DFT results

compound & symmetry & functional & result \\
\hline
lanthanum rhodium copper arsenide La₂RhCu₃As₄ & P4̄m2, no. 115 & DFT-r2SCAN & unscreened plasma energy of free electrons 3.99 eV; least unscreened plasma energy over polarisations 2.95 eV; lowest plasmon 15.31 eV; sunlight absorbed by an opaque piece 45 %; daylight through a 10 nm film 27 %; width of hyperbolic range 0.00 eV \\
L12 Pd3Au & Pm-3m & DFT-r2SCAN & unscreened plasma energy of free electrons 6.28 eV; plasmonic quality −ε1/ε2 at 633 nm 0.65; sunlight absorbed by an opaque piece 29 %; daylight through a 10 nm film 26 %; mean interband ε2 from 800 to 2500 nm 35 \\